DFT results

Mg5CrAs4 in P-3m1 was studied in r²SCAN+rVV10, where its ρ_calc equals 3.81 g/cm³, its energy above the lowest-energy combination of other phases equals 71 meV atom⁻¹, its energy of cohesion equals 3.14 eV atom⁻¹ and its electronic density of states at the Fermi level N(EF) equals 0.14 per eV per atom.

Cu2MgSiTe4 in Pmn21 was studied in r²SCAN+rVV10, where its ρ_calc equals 5.22 g/cm³, its energy above the lowest-energy combination of other phases equals 27 meV atom⁻¹ and its energy of cohesion equals 3.43 eV atom⁻¹.

Ru3H in P-3m1 was studied in r²SCAN, where its ρ_calc equals 11.83 g/cm³, its energy of cohesion equals 5.18 eV atom⁻¹ and its electronic density of states at the Fermi level N(EF) equals 0.708 per eV per atom.

BiGa2O5 in Pnma was studied in r²SCAN+rVV10, where its ρ_calc equals 7.73 g/cm³, its energy above the lowest-energy combination of other phases equals 49 meV atom⁻¹ and its energy of cohesion equals 4.59 eV atom⁻¹.

Within r²SCAN+rVV10, ZrSn2O6 in P21/c is found to have a ρ_calc of 6.59 g/cm³ and an energy above the lowest-energy combination of other phases of 24 meV atom⁻¹.

Mn8CuAl3B8 in P2/m was studied in r²SCAN, where its ρ_calc equals 5.76 g/cm³, its energy above the lowest-energy combination of other phases equals 59 meV atom⁻¹, its energy of cohesion equals 4.85 eV atom⁻¹ and its electronic density of states at the Fermi level N(EF) equals 0.40 per eV per atom.

Within r²SCAN+U+rVV10, CrSi4O11 in P21 is found to have a ρ_calc of 2.17 g/cm³.

Within r²SCAN+rVV10, Sr2Au2SbAs in Pmmn is found to have a ρ_calc of 8.15 g/cm³, an energy above the lowest-energy combination of other phases of 8 meV atom⁻¹, an energy of cohesion of 3.91 eV atom⁻¹ and an electronic density of states at the Fermi level N(EF) of 0.03 per eV per atom.

TmSc3O6 in Pnma was studied in r²SCAN, where its ρ_calc equals 5.58 g/cm³ and its energy above the lowest-energy combination of other phases equals 84 meV atom⁻¹.

La6VN in P4/nmm was studied in r²SCAN, where its ρ_calc equals 5.99 g/cm³, its energy of cohesion equals 4.50 eV atom⁻¹ and its electronic density of states at the Fermi level N(EF) equals 0.90 per eV per atom.

MoH2F8 in P21 was studied in r²SCAN+rVV10, where its ρ_calc equals 3.30 g/cm³, its energy above the lowest-energy combination of other phases equals 7 meV atom⁻¹ and its energy of cohesion equals 3.94 eV atom⁻¹.

Ta2O2N in C2221 was studied in r²SCAN, where its ρ_calc equals 11.66 g/cm³, its energy above the lowest-energy combination of other phases equals 142 meV atom⁻¹ and its energy of cohesion equals 7.42 eV atom⁻¹.